Crystal & Symmetry & Case & Method & Remark & Result \\
\hline
C4H7I2NS2 & No. 9 & under uniaxial strain of +2.4% in the [010] direction & PBEsol & without LO-TO splitting & highest-frequency Γ mode without LO–TO splitting 3053 cm-1 \\
As4Se2S3 & No. 15 & - & r2SCAN+rVV10 & - & onset of the high-absorption region (α ≥ 10/μm) 1.746 eV; power reflection coefficient at 589 nm 35.23 %; optical constant n at 589 nm 3.673; optical constant n at 193 nm 1.934; absorption index k at 193 nm 1.786 \\
Ni12Pt2MoCr & No. 65 & under +1.5% shear between [001] and [010] & PBEsol & - & avg. NN distance r_NN 2.463 angstrom; distance from chromium to the closest atom in its first coordination shell 2.480 angstrom; longest Cr–neighbour distance in the first coordination sphere 2.563 angstrom \\
Cu2TiS2Te & Imm2 & - & MACE-MPA-0 (machine-learned potential) & - & lowest optical phonon frequency at Γ (imaginary shown as negative) 47.49 cm-1 \\
Co3CuNi4 & P4/mmm & on the lattice of Co3CuAl4 & r2SCAN & - & D(E) averaged from about 0.2 eV below to about 0.2 eV above E_F 1.034 states/eV per atom; degree of spin polarisation around E_F -69.40 %; largest local spin magnetic moment μ_spin 2.091 μB \\
tetragonal CHN & - & at 2 GPa & HSE06+D3 & - & theoretical min. direct gap 8.146 eV \\
Mg2Cd5Se2Te5 & No. 160 & - & SevenNet-l3i5+D3(BJ) (machine-learned potential) & - & stiffness matrix element C44 10.40 GPa; Poisson's ratio (Voigt–Reuss–Hill average) 0.369; polycrystalline longitudinal sound velocity 3.287 km s⁻¹; transverse acoustic velocity v_T in polycrystalline form 1.498 km s⁻¹; θ_D^el 157.9 K \\
Ga3BP4 & Amm2 & - & WC & doubtful & electron band mass 0.42 m_0 \\
Cs2NaSbO4 & I-4 & at 1.5 GPa & HSE06+BSE & - & E_b (lowest direct exciton) 1.363 eV; lowest dipole-allowed exciton energy 3.861 eV; index of refraction at 589 nm (excitons included) 1.854 \\
GeAl2S4 & No. 12 & - & PET-MAD-S 1.6 (machine-learned potential) & without LO-TO splitting & highest-frequency Γ mode without LO–TO splitting 425 cm-1 \\
ScNa3Cl6 & No. 146 & fixed Na3LuCl6 cell & HSE06 & doubtful & electron band mass 5.81 m_0 \\
CoBa2B2O6 & No. 166 & - & r2SCAN+SOC & - & theoretical electronic band gap 0.00 eV \\
KAgBa2Sb2 & P-6m2 & - & HSE06 & - & D(E) averaged from about 0.4 eV below to about 0.4 eV above E_F 0.129 states/eV per atom \\
NiCoFe5 & No. 160 & - & TM & - & D(E) averaged from about 0.2 eV below to about 0.2 eV above E_F 1.244 states/eV per atom; degree of spin polarisation around E_F -0.97 %; largest local spin magnetic moment μ_spin 1.621 μB \\
C16H22O8 & No. 2 & - & rVV10 & - & bulk modulus K 13 GPa \\
BaAgOH & No. 129 & - & r2SCAN & - & E_f -1.24 eV per atom \\
Ta2LaGe2 & No. 139 & (100) in-plane biaxial strain of +1.5% & TPSS & - & D(E) averaged from about 0.2 eV below to about 0.2 eV above E_F 0.343 states/eV per atom \\
Pb3Au4La & No. 123 & - & PBEsol & doubtful & D(E) averaged from about 0.2 eV below to about 0.2 eV above E_F 0.352 states/eV per atom \\
Ru4La2GeSb3 & No. 115 & - & HSE06 & - & theoretical electronic band gap 0.00 eV \\
Pt6Mn5Ru & C2/m & - & MACE-MPA-0 (machine-learned potential) & not the ground state & arithmetic mean of the Voigt and Reuss shear moduli 73.49 GPa; VRH Young's modulus 193.5 GPa; Poisson's ratio (Voigt–Reuss–Hill average) 0.317; polycrystalline longitudinal sound velocity 4.373 km s⁻¹; transverse acoustic velocity v_T in polycrystalline form 2.265 km s⁻¹; θ_D^el 306.5 K \\
Hf3WCo2Ge3 & Amm2 & - & AM05 & - & D(E) averaged from about 0.2 eV below to about 0.2 eV above E_F 0.536 states/eV per atom \\
Al4PtNiCo10 & No. 44 & under uniaxial strain of -3% in the [100] direction & SOGGA & - & D(E) averaged from about 0.4 eV below to about 0.4 eV above E_F 1.184 states/eV per atom; degree of spin polarisation around E_F -61.99 %; largest local spin magnetic moment μ_spin 1.372 μB \\
V2TaZrO6 & No. 146 & - & r2SCAN & - & total magnetic moment per atom 0.50 μB per atom \\
Mo2Zr3HfSi4 & No. 38 & (001) in-plane biaxial strain of +2% & HSE06 & - & D(E) averaged from about 0.2 eV below to about 0.2 eV above E_F 0.279 states/eV per atom; strain energy per atom 14.27 meV per atom; average in-plane stress (tensile positive) 6.502 GPa \\